AuInTe2 (I-42d, no. 122), compare: mixture; PBEsol against the same mixture relaxed again; energy in PBEsol above the mixture of its competing phases: 12 meV per atom